Calculated properties

Na$_{2}$AlH$_{5}$ (space group P4/mmm), under biaxial strain of +2.4% in the (110) plane; PBEsol; hole mass (harmonic mean over directions): 0.909 m_e; median energy of the optical transitions: 6.575 eV; energy relative to the unstrained cell: 2.011 meV/atom; mean in-plane stress, positive in tension: 1.177 GPa
Ba$_{2}$PbTe$_{3}$ (space group P$\bar{3}$m1), under biaxial strain of +1% in the (0001) plane; TPSS; hole mass (harmonic mean over directions): 0.610 m_e
Al$_{3}$N$_{2}$As (space group Cmc2$_{1}$), under biaxial strain of +2.25% in the (001) plane; r2SCAN; hole mass (harmonic mean over directions): 1.002 m_e; energy relative to the unstrained cell: 13.02 meV/atom; mean in-plane stress, positive in tension: 6.740 GPa
RaBi$_{2}$O$_{6}$ (space group P$\bar{3}$1m); r2SCAN; hole mass (harmonic mean over directions): 1.847 m_e; shear modulus (Hill average): 30.60 GPa; Young's modulus (Hill average): 80.75 GPa; elastic constant C11: 153.4 GPa; elastic constant C12: 82.67 GPa
CsHgTlCl6 (space group P312), +3% uniaxial strain along [11-20]; MVS (remark: doubtful); hole mass (harmonic mean over directions): 7.478 m_e
C$_{20}$H$_{16}$Br$_{2}$ (space group P$\bar{1}$); rVV10 (remark: doubtful); hole mass (harmonic mean over directions): 3.888 m_e
ScVCr2O6 (space group R3); MS-PBEl (remark: not the ground state; doubtful); hole mass (harmonic mean over directions): 7.202 m_e
Ge3SiC4 (space group P-6m2), +2% uniaxial strain along [11-20]; r2SCAN+rVV10; hole mass (harmonic mean over directions): 0.651 m_e; energy relative to the unstrained cell: 7.965 meV/atom; uniaxial stress, positive in tension: 8.477 GPa
Cs2SnIClBr2 (space group Pm); PBEsol (remark: doubtful: the gap is so narrow that the bands may be inverted); hole mass (harmonic mean over directions): 1.834 m_e
Mg3NiO4 (space group Cmmm); r2SCAN+rVV10; hole mass (harmonic mean over directions): 2.381 m_e; largest spin moment on one atom: 1.674 μB
Li$_{4}$OBr$_{2}$ (space group I4/mmm), under biaxial strain of -1% in the (110) plane; LDA; hole mass (harmonic mean over directions): 1.702 m_e
Hf$_{3}$Si$_{5}$C$_{8}$ (space group P3m1); PBEsol; hole mass (harmonic mean over directions): 0.802 m_e
ordered SiS$_{0.5}$Se$_{1.5}$ (space group C2/m), 50% unlike-species pairs, C2/m ordering; rVV10; hole mass (harmonic mean over directions): 1.385 m_e; energy relative to the Cm order: 0.428 meV/atom; highest zone-centre vibration of the computed cell: 527.0 cm⁻¹
C$_{18}$H$_{10}$Cl$_{2}$O$_{2}$S$_{2}$ (space group P$\bar{1}$), -1.2% axial strain in the [100] direction; r2SCAN+D3(BJ) (remark: doubtful); hole mass (harmonic mean over directions): 8.217 m_e
In$_{3}$AsS$_{3}$ (space group Cm); PBEsol (remark: doubtful: the gap is so narrow that the bands may be inverted); hole mass (harmonic mean over directions): 0.634 m_e
Sn4Se3Te, sheet, +1.5% biaxial strain in its plane; GLLB-SC; hole mass (harmonic mean over directions): 0.275 m_e
wurtzite BeO (space group P63mc), -3.6% uniaxial strain along [1-100], other dimensions held; PBEsol; hole mass (harmonic mean over directions): 1.076 m_e; energy relative to the unstrained cell: 13.16 meV/atom; uniaxial stress, positive in tension: -16.85 GPa
ZnTiO$_{3}$ (space group I4/mcm); PBEsol (remark: doubtful); hole mass (harmonic mean over directions): 0.597 m_e
wurtzite MgSe (space group P6$_{3}$mc), under uniaxial strain of -2.25% in the [11$\bar{2}$0] direction, other dimensions fixed; WC; hole mass (harmonic mean over directions): 0.559 m_e; energy relative to the unstrained cell: 2.913 meV/atom; uniaxial stress, positive in tension: -1.589 GPa
ordered Mg$_{2}$SI$_{1.5}$Br$_{0.5}$ (space group Cm), lattice parameters set to Mg$_{4}$Se$_{2}$I$_{3}$Br values; rVV10; hole mass (harmonic mean over directions): 0.591 m_e; shear modulus (Hill average): 10.61 GPa; Young's modulus (Hill average): 26.78 GPa; Poisson's ratio (Hill average): 0.262
Ag$_{2}$Bi$_{2}$ZrO$_{4}$Se$_{2}$ (space group I4/mmm); rev-vdW-DF2; hole mass (harmonic mean over directions): 0.581 m_e
Ba$_{4}$Hf$_{3}$O$_{10}$ (space group I4/mmm); PBEsol (remark: doubtful); hole mass (harmonic mean over directions): 1.412 m_e
Cs2US4 (space group I4/mmm); r2SCAN+D4; hole mass (harmonic mean over directions): 0.891 m_e
C6H8N10O10 (space group P-1), -0.5% biaxial strain in the (001) plane; r2SCAN+D3(BJ) (remark: doubtful); hole mass (harmonic mean over directions): 2.602 m_e
ScSbSe3, sheet; LAK; hole mass (harmonic mean over directions): 0.455 m_e
ordered Ga$_{0.625}$Al$_{0.375}$Te$_{0.375}$Se$_{0.625}$ (space group P3m1); MVS; hole mass (harmonic mean over directions): 0.343 m_e
W2Mo2SeTe7 (space group P3m1); LDA; hole mass (harmonic mean over directions): 1.505 m_e
Ga$_{2}$AlB$_{2}$N$_{5}$ (space group Imm2), +1.8% [010]/[001] shear strain; LDA (remark: doubtful); hole mass (harmonic mean over directions): 0.796 m_e
BaMg2P2O8 (space group P-3); HSE06 (remark: doubtful); hole mass (harmonic mean over directions): 6.730 m_e
orthorhombic WO$_{3}$ (space group Pbcn), under biaxial strain of -2% in the (001) plane; PBEsol (remark: doubtful); hole mass (harmonic mean over directions): 1.824 m_e
C$_{10}$H$_{8}$N$_{2}$O$_{2}$Se (space group P$\bar{1}$); HSE06+D3(BJ) (remark: doubtful); hole mass (harmonic mean over directions): 1.706 m_e
Sb$_{2}$SnTeSe$_{4}$ (space group P1); r2SCAN (remark: doubtful); hole mass (harmonic mean over directions): 0.719 m_e